Computed values

At the PBEsol ΔSCF on r2SCAN geometries level, a Pt atom (bonded to 1 H at 1.58 Å and 9 Pt at 2.68 to 3.08 Å; bonded to the added H; in the electrode's outer plane) at H on O's site (1.7 Å into the monoclinic HfO2(010) from the electrode's outer plane) in a stack of m-HfO2(010) sandwiched by Pt(111) electrodes (remark: atoms' shifts narrowly missed their lab check; one small model of the interface) shows a core-level Pt 4f binding-energy shift (relative to the mean line inside the electrode without the defect) of 0.61 eV, an initial-state part of the Pt 4f shift (relative to the mean line inside the electrode without the defect) of 0.25 eV and a final-state (screening) part of the Pt 4f shift (relative to the mean line inside the electrode without the defect) of 0.36 eV.

According to r²SCAN, a Zn atom (bonded to 4 O at 1.94 to 2.11 Å) in amorphous Ga-Zn oxide (Ga:Zn = 5:1) (defect-free, quenched sample 4) (remark: such values missed their lab check; a learned potential made the glass) has a quadrupole coupling C_Q of ⁶⁷Zn of 23.2 MHz and a field-gradient asymmetry η of 0.80.

At the r2SCAN+rVV10 on rescaled rev-vdW-DF2 geometries level, Si-terminated C49-TiSi2(021) with one Ti atom 4.2 Å below the surface replaced by Ir (axis setting a < c < b) (remark: the same calculation in rev-vdW-DF2 missed its lab check on pure metals; the real surface would probably be partly covered by its own adatoms) shows a substitution energy (Ir taken from solid Ir, Ti returned to solid Ti) of 2.30 eV and a segregation energy (from the like site 4.5 Å deep, negative if this site is favored) of -0.03 eV.

According to HSE, a Re substitutional on Si in zinc blende Si0.5Ge0.5 (an ordered alloy, charge 0, spin 1/2, about D2d symmetry, nucleus: Ge with 4 Si at 2.40 Å, 6.05 Å from the atom with the most spin, mean of 4 alike) (remark: the isotropic part lacks core polarization) has an isotropic ⁷³Ge hyperfine coupling a of 0.74 MHz and an axial ⁷³Ge hyperfine coupling b (A∥ = a + 2b) of 0.17 MHz.

According to HSE06 on r2SCAN geometries, an O atom (bonded to 2 Ga and 1 Zn; 3.03 Å from the defect) at interstitial H (charge -1; as H on metal; nearest metals Zn at 1.8 Å, In at 1.9 Å, Ga at 2.6 Å, Ga at 3.0 Å and In at 3.0 Å) in amorphous In-Ga-Zn oxide (In:Ga:Zn = 3:2:1) (remark: such values missed their lab check; a learned potential made the glass; usually not the lowest form at this charge) has a quadrupole coupling C_Q of ¹⁷O of 5.21 MHz.

At the transition-state theory with Eckart tunneling on PBE0-D3(BJ)//ωB97X-D3(BJ) level, the vapor-phase conversion of TaH(CH3)2Cl2 and SiH4 into TaH2(CH3)Cl2 and SiH3CH3 by exchange of ligands (remark: not checked against measurements) shows a log10 of the rate constant in cm³ molecule⁻¹ s⁻¹ (100 °C, high-pressure limit) of -26.1, a log10 of the rate constant in cm³ molecule⁻¹ s⁻¹ (200 °C, high-pressure limit) of -23.6, a log10 of the rate constant in cm³ molecule⁻¹ s⁻¹ (300 °C, high-pressure limit) of -22.0 and a log10 of the rate constant in cm³ molecule⁻¹ s⁻¹ (400 °C, high-pressure limit) of -20.8.

According to r2SCAN ΔSCF on r2SCAN+rVV10 geometries, a C atom (bonded to O and 2 C; one of 2 alike) of intact adsorbed acetylacetone (enol) on clean In0.5Ga0.5As(110) (adsorbed at a surface density of 0.69 × 10¹⁴ per cm²) (remark: its lab check passed, but had no case like this; the alloy is an ordered stand-in; less sure, as electrons probably drifted into a level that the hole pulls down) has a core-level C 1s binding energy (from the vacuum level of the adsorbate-free surface, calibrated to one measured line) of 291.79 eV.

According to LAK on r2SCAN geometries, an O atom (bonded to 1 In and 2 Ga; 3.16 Å from the defect) at an O vacancy holding two H (charge 0; as two H on metals; the missing O was bonded to 1 In, 2 Ga and 1 Zn; nearest metals Ga at 2.0 Å, Ga at 2.2 Å, In at 2.3 Å, Zn at 2.8 Å and Ga at 3.4 Å) in a-InGaZnO (In:Ga:Zn = 2:3:1) (remark: such values missed their lab check; a learned potential made the glass) has a quadrupole coupling C_Q of ¹⁷O of 4.60 MHz.

According to r2SCAN+rVV10, lone Bi atom on a substrate-free pristine 1T-ZrS2 single layer (remark: not checked against measurements; may not be converged) has a barrier to pass through the sheet from its deepest site of 3.62 eV.

At the HSE level, a complex of a Zn substitutional on Al and interstitial Cu in alpha-Al2O3 (most stable configuration of each charge state) (remark: not checked against measurements) shows a change in formation energy at a hydrostatic volume change of -1.5% (charge 0) of 391 meV, a change in formation energy at a hydrostatic volume change of +1.5% (charge 0) of -383 meV, a change in formation energy at -2% biaxial strain in the (001) plane (charge 0) of 746 meV, a change in formation energy at +2% biaxial strain in the (001) plane (charge 0) of -742 meV, a change in formation energy at -1% strain under uniaxial stress along [100] in the most favourable orientation (charge 0) of 128 meV and a change in formation energy at +1% strain under uniaxial stress along [100] in the most favourable orientation (charge 0) of -134 meV.

At the GGA-PBEsol level, the band of the antisymmetric C-H stretch of CH2 bonded to two C (mixed with the antisymmetric C-H stretch of CH3 bonded to C; antisymmetric C-H stretch of CH2 bonded to C and Si; one mode per cell) at the reacting site after the step O-H* + Si(nPr)(OMe)3 → O-Si(nPr)(OMe)2* + MeOH on α-cristobalite SiO2(101) with 4.9 single silanols per nm² (1.6 nm² cell) (remark: not checked against measurements; the product may have lower forms; rough, from few k-points) shows an infrared intensity (per cell, summed over both in-plane directions) of 4.9 km/mol.

According to optB88-vdW//rev-vdW-DF2, SiCl4 adsorbed on silicon-terminated RhSi(011) with the MnP structure (lattice axes b < a < c) and a precoverage of 7.6 Cl per nm² (A = 1.58 nm²) (remark: the same calculation in rev-vdW-DF2 missed its lab check on clean surfaces) has an adsorption energy (negative if bound) of -0.47 eV and a change in adsorption energy from the clean surface (positive if weaker) of 0.09 eV.

According to r²SCAN, an O atom (bonded to 2 In and 2 Zn; 3.53 Å from the defect) at an O vacancy holding two H (charge +2; as one H on metal and a hydroxyl; the missing O was bonded to 3 In and 1 Zn; nearest metals In at 2.1 Å, In at 2.1 Å, Zn at 2.5 Å, In at 2.6 Å and Zn at 3.2 Å) in a-InGaZnO (In:Ga:Zn = 2:1:3) (remark: such values missed their lab check; a learned potential made the glass) has a quadrupole coupling C_Q of ¹⁷O of 3.46 MHz and a field-gradient asymmetry η of 0.24.

At the r2SCAN+rVV10 level, an N atom (in C8H25N4Sn; bonded to 2 C and Sn; one of 2 alike) of reacted Sn(NMe2)4 (turned into C8H25N4Sn (with H from the slab, on Hf and O)) on hydroxylated monoclinic HfO2(-111), with 2.3 terminal OH, 2.3 bridging OH and 2.3 H2O per nm² (coverage 0.76 per nm²) (remark: other products may be lower) shows a shortest bond length N-C of 1.44 Å, a longest bond length N-C of 1.45 Å, a bond length N-Sn of 2.07 Å and a height above the adsorbate-free surface's top heavy atom of 2.9 Å.

According to GGA-PBEsol, Ta migration in bulk fcc Ir (remark: the same calculation in r2SCAN missed its lab check) has a migration barrier of the pair of substitutional Ta and a vacancy on Ir sites of 2.95 eV.

At the TASK on r2SCAN geometries level, 4H-SiC (P63mc) with Mg on 1.56% of the Si sites (7.6×10²⁰ cm⁻³) (periodic array of neutral dopants, site beside 4 C (quasi-cubic), at the undoped r2SCAN lattice, site symmetry 3m, no spin-orbit coupling) (remark: not checked against measurements; another form is close in energy, and other methods may prefer it; the valence band edge is ill-defined) shows a shift on doping of the lowest level into which the valence band edge splits (minority spin) of -0.087 eV, a spectral weight of the lowest level into which the valence band edge splits (minority spin) of 74 %, a shift on doping of the second-lowest level into which the valence band edge splits (minority spin) of 0.493 eV and a spectral weight of the second-lowest level into which the valence band edge splits (minority spin) of 24 %.

At the r2SCAN on r2SCAN+rVV10 geometries level, the reaction Ge-S + H2S → Ge-SH + H-S of one molecule with one Ge-S bond in a-GeS2 (one site picked for a low-lying product, d(Ge–S) = 2.42 Å, ∠Ge–S–Ge = 89°, attacked Ge bound to 2 S, leaving S to 2 Ge) (remark: not checked against measurements; a learned potential made the glass) shows an energy of the molecule beside the bond before it reacts (relative to the free gas and the empty glass) of 0.71 eV.

At the PBEsol ΔSCF on HSE06 geometries level, an O atom (bonded to 2 Si at 1.59 to 1.66 Å with an angle of 150°; 2.5 Å from the defect's centre; 1.0 Å into the amorphous SiO2 from the Si0.75Ge0.25/SiO2 interface at the channel's upper face) at an O vacancy with added F (charge -1; 0.6 Å into the amorphous SiO2 from the Si0.75Ge0.25/SiO2 interface at the channel's upper face) in a stack of HfO2/SiO2 gate stack on Si0.75Ge0.25(001) biaxially strained to Si (remark: atoms' shifts narrowly missed their lab check; one small model of the interface; the alloy is an ordered stand-in) shows a core-level O 1s binding-energy shift (relative to the mean line inside the amorphous SiO2 on the channel's upper face without the defect) of -0.91 eV, an initial-state part of the O 1s shift (relative to the mean line inside the amorphous SiO2 on the channel's upper face without the defect) of -0.33 eV and a final-state (screening) part of the O 1s shift (relative to the mean line inside the amorphous SiO2 on the channel's upper face without the defect) of -0.58 eV.

At the r2SCAN with HSE06 band edges level, a Ce substitutional on Al in ordered Sc0.125Al0.875N (Cm) (alloy with ordered site occupancy, 2a crystallographic site with 4 adjacent nitrogen atoms, 1.91 Å away on average) (remark: less sure for a partly filled d or f shell; the host's gap may be too narrow; not checked against measurements) shows a transition level above valence band (+1/0) of 2.83 eV, a transition level below conduction band (+1/0) of 2.51 eV, a transition level above valence band (0/-1) of 4.91 eV and a transition level below conduction band (0/-1) of 0.43 eV.

According to r2SCAN+rVV10//rev-vdW-DF2, the elementary step CF3C(O)CHC(CF2)OH* → CF2C(O)CHC(CF3)O* + H* on the Al/Cu-terminated η2-CuAl(001) surface, with cell axes ordered b < c < a (remark: not checked against measurements) has a reaction energy (each species adsorbed separately) of -0.91 eV.

At the r2SCAN + harmonic transition-state theory level, near-interface Si dangling bond (back bonds: 2 Si, 1 O) in HfSiO4 on Si(001) (0.7 Å into the Si from interface 1, the upper (001) face of Si against HfSiO4, total charge -1, reaction: Si-H + H in a bond of the channel → bare Si + H2) (remark: one path at one site in one model; the bonds that change differ from those named; the H2 is bound to the site; only H's modes are counted, with one too many at the saddle; no tunnelling; the same calculation in HSE06 missed its lab check) shows a kinetic isotope effect on the reverse rate, hydrogen over deuterium (at 125 °C) of 2.2 and a kinetic isotope effect on the reverse rate, hydrogen over deuterium (at 400 °C) of 1.6.

According to r²SCAN, WC (P-6m2) (WC-type structure, in tension along [0001], other stresses relaxed) has a transverse strain (perpendicular to the load and to [2-1-10], at 1% tensile strain) of -0.2 %, a transverse strain (perpendicular to the load and to [2-1-10], at 2.5% tensile strain) of -0.4 %, a transverse strain (perpendicular to the load and to [2-1-10], at 5% tensile strain) of -0.8 %, a transverse strain (perpendicular to the load and to [2-1-10], at 7.5% tensile strain) of -1.1 %, a transverse strain (perpendicular to the load and to [2-1-10], at 10% tensile strain) of -1.5 % and a transverse strain (perpendicular to the load and to [2-1-10], at 12.5% tensile strain) of -1.8 %.

According to HSE, N_O defect near the interface between amorphous HfO2 and the amorphous InGaZn4O7 beneath it (interface 2, depth 1.7 Å into a-HfO2, 3 hafnium neighbors) (remark: one site in one model; a metastable level; includes a wider rearrangement of the stack; this method missed its lab check) has a transition level above valence band of amorphous InGaZn4O7 (0/-1) of 1.83 eV, a transition level below conduction band of amorphous InGaZn4O7 (0/-1) of 0.64 eV, a transition level above valence band of amorphous HfO2 (0/-1) of 1.80 eV and a transition level below conduction band of amorphous HfO2 (0/-1) of 3.75 eV.

According to r²SCAN, the recoil ejection of Ti(OH) from the surface of hydroxylated anatase TiO2(001), with 4.7 terminal OH per nm² (Ti(OH) recoiling as a unit along the outward normal, bound to the surface by 4 Ti–O bonds, its Ti initially 2.25 Å below the uppermost atom, 1.28 nm² supercell at 0 K) (remark: not checked against measurements) has a frozen-atom removal energy (to take neutral Ti(OH) far away with every atom frozen) of 17.20 eV.